chalcopyrite magnesium silicon arsenide, n-type carriers / HSE06+SOC / Seebeck coefficient (1e+18 cm⁻³ doping, 300 K): -356 μV K⁻¹ / Seebeck coefficient (1e+19 cm⁻³ doping, 300 K): -171 μV K⁻¹ / Seebeck coefficient (1e+20 cm⁻³ doping, 300 K): -56 μV K⁻¹
monoclinic TiHfS$_{4}$ [P2/m], n-type carriers / r²SCAN+SOC (remark: The undoped crystal's own electrons and holes change the coefficient by 10 μV/K or more up to 10¹⁹ per cm³ at 600 K and up to 10²⁰ at 900 K, and the second set's often at heavier doping and lower temperature too. Those values, of which some even have their sign reversed, hang on the gap, and on giving electrons and holes the same relaxation time. r2SCAN usually makes a gap too narrow. HSE06 gives these bands a gap of 1.08 eV) / Seebeck coefficient (1e+18 cm⁻³ doping, 300 K): -563 μV K⁻¹ / Seebeck coefficient (1e+19 cm⁻³ doping, 300 K): -367 μV K⁻¹ / Seebeck coefficient (1e+20 cm⁻³ doping, 300 K): -190 μV K⁻¹ / Seebeck coefficient (1e+21 cm⁻³ doping, 300 K): -85 μV K⁻¹
hexagonal Au$_{2}$Ba [P6/mmm], mobile holes (h⁺) / HSE06+SOC / Seebeck coefficient (1e+18 cm⁻³ doping, 300 K): -6 μV K⁻¹ / Seebeck coefficient (1e+19 cm⁻³ doping, 300 K): -6 μV K⁻¹ / Seebeck coefficient (1e+20 cm⁻³ doping, 300 K): -5 μV K⁻¹ / Seebeck coefficient (1e+21 cm⁻³ doping, 300 K): -6 μV K⁻¹
KGaH2 [Cmcm], holes / HSE06+SOC / Seebeck coefficient (1e+18 cm⁻³ doping, 300 K): 640 μV K⁻¹ / Seebeck coefficient (1e+19 cm⁻³ doping, 300 K): 442 μV K⁻¹ / Seebeck coefficient (1e+20 cm⁻³ doping, 300 K): 243 μV K⁻¹ / Seebeck coefficient (1e+21 cm⁻³ doping, 300 K): 39 μV K⁻¹
monoclinic ScZnF$_{5}$ [C2/c], mobile holes (h⁺) / HSE06+SOC / Seebeck coefficient (1e+18 cm⁻³ doping, 300 K): 642 μV K⁻¹ / Seebeck coefficient (1e+19 cm⁻³ doping, 300 K): 445 μV K⁻¹ / Seebeck coefficient (1e+20 cm⁻³ doping, 300 K): 254 μV K⁻¹ / Seebeck coefficient (1e+21 cm⁻³ doping, 300 K): 106 μV K⁻¹
tetragonal WZn$_{3}$N$_{4}$ [I$\bar{4}$2m], n-type carriers / r²SCAN+SOC / Seebeck coefficient (1e+18 cm⁻³ doping, 300 K): -553 μV K⁻¹ / Seebeck coefficient (1e+19 cm⁻³ doping, 300 K): -357 μV K⁻¹ / Seebeck coefficient (1e+20 cm⁻³ doping, 300 K): -177 μV K⁻¹ / Seebeck coefficient (1e+21 cm⁻³ doping, 300 K): -52 μV K⁻¹
rhombohedral Ca3SiO5 [R3m], electrons / r²SCAN+SOC / Seebeck coefficient (1e+18 cm⁻³ doping, 300 K): -401 μV K⁻¹ / Seebeck coefficient (1e+19 cm⁻³ doping, 300 K): -211 μV K⁻¹ / Seebeck coefficient (1e+20 cm⁻³ doping, 300 K): -68 μV K⁻¹
cubic calcium fluoride, n-type carriers / r²SCAN+SOC / Seebeck coefficient (1e+18 cm⁻³ doping, 300 K): -420 μV K⁻¹ / Seebeck coefficient (1e+19 cm⁻³ doping, 300 K): -228 μV K⁻¹ / Seebeck coefficient (1e+20 cm⁻³ doping, 300 K): -76 μV K⁻¹
In2SnO5 [Cmcm], electrons / r²SCAN+SOC / Seebeck coefficient (1e+18 cm⁻³ doping, 300 K): -306 μV K⁻¹ / Seebeck coefficient (1e+19 cm⁻³ doping, 300 K): -130 μV K⁻¹ / Seebeck coefficient (1e+20 cm⁻³ doping, 300 K): -34 μV K⁻¹
tetragonal GaNi$_{2}$Hf$_{2}$Sb [I$\bar{4}$2d], mobile holes (h⁺) / r²SCAN+SOC (remark: The undoped crystal's own electrons and holes change the coefficient by 10 μV/K or more up to 10¹⁹ per cm³ at 600 K and up to 10²⁰ at 900 K, and the second set's often at heavier doping and lower temperature too. Those values, of which some even have their sign reversed, hang on the gap, and on giving electrons and holes the same relaxation time. HSE06 gives these bands a gap of 0.50 eV) / Seebeck coefficient (1e+18 cm⁻³ doping, 300 K): 588 μV K⁻¹ / Seebeck coefficient (1e+19 cm⁻³ doping, 300 K): 394 μV K⁻¹ / Seebeck coefficient (1e+20 cm⁻³ doping, 300 K): 218 μV K⁻¹ / Seebeck coefficient (1e+21 cm⁻³ doping, 300 K): 76 μV K⁻¹
hexagonal Ga$_{2}$Ca [P6$_{3}$/mmc], n-type carriers / r²SCAN+SOC (remark: The undoped crystal's own electrons and holes change the coefficient by 10 μV/K or more up to 10²¹ per cm³ at 300 K, up to 10²¹ at 600 K and up to 10²¹ at 900 K, and the second set's often at heavier doping and lower temperature too. Those values hang on the overlap, and on giving electrons and holes the same relaxation time. r2SCAN can close a real gap. HSE06 gives these bands no gap) / Seebeck coefficient (1e+18 cm⁻³ doping, 300 K): -12 μV K⁻¹ / Seebeck coefficient (1e+19 cm⁻³ doping, 300 K): -13 μV K⁻¹ / Seebeck coefficient (1e+20 cm⁻³ doping, 300 K): -14 μV K⁻¹ / Seebeck coefficient (1e+21 cm⁻³ doping, 300 K): -23 μV K⁻¹
triclinic BaSi$_{7}$P$_{10}$ [P1], n-type carriers / r²SCAN+SOC (remark: The undoped crystal's own electrons and holes change the coefficient by 10 μV/K or more up to 10¹⁸ per cm³ at 900 K, and the second set's often at heavier doping and lower temperature too. Those values hang on the gap, and on giving electrons and holes the same relaxation time. r2SCAN usually makes a gap too narrow. HSE06 gives these bands a gap of 1.38 eV) / Seebeck coefficient (1e+18 cm⁻³ doping, 300 K): -420 μV K⁻¹ / Seebeck coefficient (1e+19 cm⁻³ doping, 300 K): -234 μV K⁻¹ / Seebeck coefficient (1e+20 cm⁻³ doping, 300 K): -113 μV K⁻¹ / Seebeck coefficient (1e+21 cm⁻³ doping, 300 K): -38 μV K⁻¹
CuScTe2 [R3m], electrons / r²SCAN+SOC (remark: The undoped crystal's own electrons and holes change the coefficient by 10 μV/K or more up to 10²⁰ per cm³ at 300 K, up to 10²⁰ at 600 K and up to 10²¹ at 900 K, and the second set's often at heavier doping and lower temperature too. Those values hang on the overlap, and on giving electrons and holes the same relaxation time. r2SCAN can close a real gap. HSE06 gives these bands a gap of 0.40 eV) / Seebeck coefficient (1e+18 cm⁻³ doping, 300 K): -22 μV K⁻¹ / Seebeck coefficient (1e+19 cm⁻³ doping, 300 K): -56 μV K⁻¹ / Seebeck coefficient (1e+20 cm⁻³ doping, 300 K): -157 μV K⁻¹ / Seebeck coefficient (1e+21 cm⁻³ doping, 300 K): -60 μV K⁻¹
monoclinic SrHfAs$_{2}$O$_{8}$ [C2/m], mobile holes (h⁺) / HSE06+SOC / Seebeck coefficient (1e+18 cm⁻³ doping, 300 K): 749 μV K⁻¹ / Seebeck coefficient (1e+19 cm⁻³ doping, 300 K): 550 μV K⁻¹ / Seebeck coefficient (1e+20 cm⁻³ doping, 300 K): 353 μV K⁻¹ / Seebeck coefficient (1e+21 cm⁻³ doping, 300 K): 159 μV K⁻¹
monoclinic ZnBi$_{2}$O$_{4}$ [C2/m], n-type carriers / HSE06+SOC / Seebeck coefficient (1e+18 cm⁻³ doping, 300 K): -460 μV K⁻¹ / Seebeck coefficient (1e+19 cm⁻³ doping, 300 K): -267 μV K⁻¹ / Seebeck coefficient (1e+20 cm⁻³ doping, 300 K): -107 μV K⁻¹ / Seebeck coefficient (1e+21 cm⁻³ doping, 300 K): -25 μV K⁻¹
AlVO4 [I-4], electrons / r²SCAN+SOC / Seebeck coefficient (1e+18 cm⁻³ doping, 300 K): -776 μV K⁻¹ / Seebeck coefficient (1e+19 cm⁻³ doping, 300 K): -578 μV K⁻¹ / Seebeck coefficient (1e+20 cm⁻³ doping, 300 K): -380 μV K⁻¹ / Seebeck coefficient (1e+21 cm⁻³ doping, 300 K): -188 μV K⁻¹
monoclinic V$_{2}$SnCaO$_{8}$ [C2/m], n-type carriers / r²SCAN+SOC / Seebeck coefficient (1e+18 cm⁻³ doping, 300 K): -714 μV K⁻¹ / Seebeck coefficient (1e+19 cm⁻³ doping, 300 K): -515 μV K⁻¹ / Seebeck coefficient (1e+20 cm⁻³ doping, 300 K): -319 μV K⁻¹ / Seebeck coefficient (1e+21 cm⁻³ doping, 300 K): -134 μV K⁻¹
rhombohedral BiAlCdTe [R3m], n-type carriers / r²SCAN+SOC (remark: The undoped crystal's own electrons and holes change the coefficient by 10 μV/K or more up to 10¹⁸ per cm³ at 600 K and up to 10¹⁸ at 900 K, and the second set's often at heavier doping and lower temperature too. Those values hang on the gap, and on giving electrons and holes the same relaxation time. r2SCAN can close a real gap. HSE06 gives these bands a gap of 0.08 eV) / Seebeck coefficient (1e+18 cm⁻³ doping, 300 K): -66 μV K⁻¹ / Seebeck coefficient (1e+19 cm⁻³ doping, 300 K): -37 μV K⁻¹
monoclinic NbLaBa$_{2}$O$_{6}$ [C2/m], n-type carriers / HSE06+SOC / Seebeck coefficient (1e+18 cm⁻³ doping, 300 K): -546 μV K⁻¹ / Seebeck coefficient (1e+19 cm⁻³ doping, 300 K): -351 μV K⁻¹ / Seebeck coefficient (1e+20 cm⁻³ doping, 300 K): -181 μV K⁻¹ / Seebeck coefficient (1e+21 cm⁻³ doping, 300 K): -74 μV K⁻¹
La2ZrS5 [Pnma], holes / r²SCAN+SOC / Seebeck coefficient (1e+18 cm⁻³ doping, 300 K): 428 μV K⁻¹ / Seebeck coefficient (1e+19 cm⁻³ doping, 300 K): 237 μV K⁻¹ / Seebeck coefficient (1e+20 cm⁻³ doping, 300 K): 92 μV K⁻¹ / Seebeck coefficient (1e+21 cm⁻³ doping, 300 K): 45 μV K⁻¹
orthorhombic SnLaBa$_{2}$S$_{5}$ [Cmc2$_{1}$], mobile holes (h⁺) / r²SCAN+SOC (remark: The undoped crystal's own electrons and holes change the coefficient by 10 μV/K or more up to 10²¹ per cm³ at 300 K, up to 10²¹ at 600 K and up to 10²¹ at 900 K, and the second set's often at heavier doping and lower temperature too. Those values, of which some even have their sign reversed, hang on the overlap, and on giving electrons and holes the same relaxation time. r2SCAN can close a real gap. HSE06 gives these bands no gap) / Seebeck coefficient (1e+18 cm⁻³ doping, 300 K): 2 μV K⁻¹ / Seebeck coefficient (1e+19 cm⁻³ doping, 300 K): 3 μV K⁻¹ / Seebeck coefficient (1e+20 cm⁻³ doping, 300 K): 1 μV K⁻¹ / Seebeck coefficient (1e+21 cm⁻³ doping, 300 K): -2 μV K⁻¹
triclinic CaAsO$_{3}$ [P$\bar{1}$], mobile holes (h⁺) / r²SCAN+SOC / Seebeck coefficient (1e+18 cm⁻³ doping, 300 K): 705 μV K⁻¹ / Seebeck coefficient (1e+19 cm⁻³ doping, 300 K): 506 μV K⁻¹ / Seebeck coefficient (1e+20 cm⁻³ doping, 300 K): 308 μV K⁻¹ / Seebeck coefficient (1e+21 cm⁻³ doping, 300 K): 113 μV K⁻¹
pyrochlore-type indium disilicate, mobile holes (h⁺) / HSE06+SOC / Seebeck coefficient (1e+18 cm⁻³ doping, 300 K): 771 μV K⁻¹ / Seebeck coefficient (1e+19 cm⁻³ doping, 300 K): 572 μV K⁻¹ / Seebeck coefficient (1e+20 cm⁻³ doping, 300 K): 375 μV K⁻¹ / Seebeck coefficient (1e+21 cm⁻³ doping, 300 K): 185 μV K⁻¹
monoclinic Ge$_{7}$Si$_{9}$ [Pm], n-type carriers / r²SCAN+SOC (remark: The undoped crystal's own electrons and holes change the coefficient by 10 μV/K or more up to 10¹⁸ per cm³ at 600 K and up to 10¹⁹ at 900 K, and the second set's often at heavier doping and lower temperature too. Those values hang on the gap, and on giving electrons and holes the same relaxation time. r2SCAN usually makes a gap too narrow. HSE06 gives these bands a gap of 0.95 eV) / Seebeck coefficient (1e+18 cm⁻³ doping, 300 K): -465 μV K⁻¹ / Seebeck coefficient (1e+19 cm⁻³ doping, 300 K): -273 μV K⁻¹ / Seebeck coefficient (1e+20 cm⁻³ doping, 300 K): -111 μV K⁻¹ / Seebeck coefficient (1e+21 cm⁻³ doping, 300 K): -41 μV K⁻¹
antiperovskite AlDy$_{3}$C, n-type carriers / HSE06 / Seebeck coefficient (1e+18 cm⁻³ doping, 300 K): -29 μV K⁻¹ / Seebeck coefficient (1e+19 cm⁻³ doping, 300 K): -31 μV K⁻¹ / Seebeck coefficient (1e+20 cm⁻³ doping, 300 K): -42 μV K⁻¹ / Seebeck coefficient (1e+21 cm⁻³ doping, 300 K): -29 μV K⁻¹
Ba3WO6 [R-3], holes / HSE06+SOC (remark: The holes are so heavy that they may hop rather than move in bands, which the calculation assumes) / Seebeck coefficient (1e+18 cm⁻³ doping, 300 K): 775 μV K⁻¹ / Seebeck coefficient (1e+19 cm⁻³ doping, 300 K): 577 μV K⁻¹ / Seebeck coefficient (1e+20 cm⁻³ doping, 300 K): 379 μV K⁻¹ / Seebeck coefficient (1e+21 cm⁻³ doping, 300 K): 181 μV K⁻¹
tetragonal ScBa$_{2}$O$_{3}$F [I4mm], n-type carriers / HSE06+SOC / Seebeck coefficient (1e+18 cm⁻³ doping, 300 K): -417 μV K⁻¹ / Seebeck coefficient (1e+19 cm⁻³ doping, 300 K): -225 μV K⁻¹ / Seebeck coefficient (1e+20 cm⁻³ doping, 300 K): -75 μV K⁻¹
Ag2SiSe3 [P21/c], holes / r²SCAN+SOC (remark: The undoped crystal's own electrons and holes change the coefficient by 10 μV/K or more up to 10¹⁸ per cm³ at 900 K, and the second set's often at heavier doping and lower temperature too. Those values hang on the gap, and on giving electrons and holes the same relaxation time. r2SCAN usually makes a gap too narrow. HSE06 gives these bands a gap of 1.68 eV) / Seebeck coefficient (1e+18 cm⁻³ doping, 300 K): 594 μV K⁻¹ / Seebeck coefficient (1e+19 cm⁻³ doping, 300 K): 397 μV K⁻¹ / Seebeck coefficient (1e+20 cm⁻³ doping, 300 K): 210 μV K⁻¹ / Seebeck coefficient (1e+21 cm⁻³ doping, 300 K): 69 μV K⁻¹
rhombohedral AlSiP [R3m], mobile holes (h⁺) / r²SCAN+SOC / Seebeck coefficient (1e+18 cm⁻³ doping, 300 K): 495 μV K⁻¹ / Seebeck coefficient (1e+19 cm⁻³ doping, 300 K): 303 μV K⁻¹ / Seebeck coefficient (1e+20 cm⁻³ doping, 300 K): 135 μV K⁻¹ / Seebeck coefficient (1e+21 cm⁻³ doping, 300 K): 30 μV K⁻¹
orthorhombic strontium metaniobate [Pbam], mobile holes (h⁺) / HSE06+SOC / Seebeck coefficient (1e+18 cm⁻³ doping, 300 K): 673 μV K⁻¹ / Seebeck coefficient (1e+19 cm⁻³ doping, 300 K): 476 μV K⁻¹ / Seebeck coefficient (1e+20 cm⁻³ doping, 300 K): 285 μV K⁻¹ / Seebeck coefficient (1e+21 cm⁻³ doping, 300 K): 115 μV K⁻¹
orthorhombic lutetium scandate [Pnma], n-type carriers / r²SCAN+SOC / Seebeck coefficient (1e+18 cm⁻³ doping, 300 K): -714 μV K⁻¹ / Seebeck coefficient (1e+19 cm⁻³ doping, 300 K): -516 μV K⁻¹ / Seebeck coefficient (1e+20 cm⁻³ doping, 300 K): -323 μV K⁻¹ / Seebeck coefficient (1e+21 cm⁻³ doping, 300 K): -161 μV K⁻¹
rhombohedral TaLi$_{6}$KO$_{6}$ [R$\bar{3}$m], mobile holes (h⁺) / r²SCAN+SOC / Seebeck coefficient (1e+18 cm⁻³ doping, 300 K): 591 μV K⁻¹ / Seebeck coefficient (1e+19 cm⁻³ doping, 300 K): 394 μV K⁻¹ / Seebeck coefficient (1e+20 cm⁻³ doping, 300 K): 204 μV K⁻¹ / Seebeck coefficient (1e+21 cm⁻³ doping, 300 K): 78 μV K⁻¹